Simulation summary

With RPBE, we obtain for Zn diffusion in bulk hcp Ru (remark: the same calculation in r2SCAN missed its lab check) a migration barrier of the pair of substitutional Zn and a vacancy on Ru sites of 2.02 eV.